Simulation summary

compound & symmetry & case & functional & result \\
\hline
Li$_3$Cd$_2$In$_3$ & #160 & - & a learned potential, harmonic, on a structure that the potential relaxed and DFT didn't & lowest optical phonon at Γ (negative if imaginary) by a learned potential 34 cm⁻¹; highest phonon at Γ without the LO shift by a learned potential 298 cm⁻¹; lowest phonon among the waves that double the cell (negative if imaginary) by a learned potential -34 cm⁻¹; most imaginary phonon (negative, or 0 if there is none) by a learned potential -34 cm⁻¹; top of the phonon spectrum by a learned potential 313 cm⁻¹ \\
Li$_2$ZrWO$_6$ & #146 & - & a learned potential, harmonic, on a structure that the potential relaxed and DFT didn't & lowest optical phonon at Γ (negative if imaginary) by a learned potential 155 cm⁻¹; highest phonon at Γ without the LO shift by a learned potential 909 cm⁻¹; lowest phonon among the waves that double the cell (negative if imaginary) by a learned potential 84 cm⁻¹; most imaginary phonon (negative, or 0 if there is none) by a learned potential 0 cm⁻¹; top of the phonon spectrum by a learned potential 925 cm⁻¹; mean phonon frequency by a learned potential 379 cm⁻¹ \\
Ti3ON & R3c & - & a learned potential, harmonic, on a structure that the potential relaxed and DFT didn't & lowest optical phonon at Γ (negative if imaginary) by a learned potential 211 cm⁻¹; highest phonon at Γ without the LO shift by a learned potential 614 cm⁻¹; lowest phonon among the waves that double the cell (negative if imaginary) by a learned potential 161 cm⁻¹; most imaginary phonon (negative, or 0 if there is none) by a learned potential 0 cm⁻¹; top of the phonon spectrum by a learned potential 621 cm⁻¹; mean phonon frequency by a learned potential 370 cm⁻¹ \\
Sc2ZnS & Cmcm & element: Zn & a learned potential, harmonic, on a structure that the potential relaxed and DFT didn't & lowest optical phonon at Γ (negative if imaginary) by a learned potential 95 cm⁻¹; highest phonon at Γ without the LO shift by a learned potential 355 cm⁻¹; lowest phonon among the waves that double the cell (negative if imaginary) by a learned potential -33 cm⁻¹; most imaginary phonon (negative, or 0 if there is none) by a learned potential -33 cm⁻¹; top of the phonon spectrum by a learned potential 355 cm⁻¹ \\
ordered Hf$_{0.5}$Zr$_{2.5}$Zn$_2$ & #123 & - & a learned potential, harmonic, on a structure that the potential relaxed and DFT didn't & lowest optical phonon at Γ (negative if imaginary) by a learned potential 56 cm⁻¹; highest phonon at Γ without the LO shift by a learned potential 193 cm⁻¹; lowest phonon among the waves that double the cell (negative if imaginary) by a learned potential 29 cm⁻¹; most imaginary phonon (negative, or 0 if there is none) by a learned potential 0 cm⁻¹; top of the phonon spectrum by a learned potential 252 cm⁻¹; mean phonon frequency by a learned potential 144 cm⁻¹ \\
NdNiPt2Si & P4mm & - & a learned potential, harmonic, on a structure that the potential relaxed and DFT didn't & lowest optical phonon at Γ (negative if imaginary) by a learned potential 103 cm⁻¹; highest phonon at Γ without the LO shift by a learned potential 449 cm⁻¹; lowest phonon among the waves that double the cell (negative if imaginary) by a learned potential 61 cm⁻¹; most imaginary phonon (negative, or 0 if there is none) by a learned potential 0 cm⁻¹; top of the phonon spectrum by a learned potential 449 cm⁻¹; mean phonon frequency by a learned potential 178 cm⁻¹ \\
ScInS3 & Cmc21 & - & a learned potential, harmonic, on a structure that the potential relaxed and DFT didn't & lowest optical phonon at Γ (negative if imaginary) by a learned potential -27 cm⁻¹; highest phonon at Γ without the LO shift by a learned potential 359 cm⁻¹; lowest phonon among the waves that double the cell (negative if imaginary) by a learned potential -32 cm⁻¹; most imaginary phonon (negative, or 0 if there is none) by a learned potential -32 cm⁻¹; top of the phonon spectrum by a learned potential 421 cm⁻¹ \\
Sc6Ru5Ag & Immm & - & a learned potential, harmonic, on a structure that the potential relaxed and DFT didn't & lowest optical phonon at Γ (negative if imaginary) by a learned potential 107 cm⁻¹; highest phonon at Γ without the LO shift by a learned potential 292 cm⁻¹; lowest phonon among the waves that double the cell (negative if imaginary) by a learned potential 66 cm⁻¹; most imaginary phonon (negative, or 0 if there is none) by a learned potential 0 cm⁻¹; top of the phonon spectrum by a learned potential 313 cm⁻¹; mean phonon frequency by a learned potential 182 cm⁻¹ \\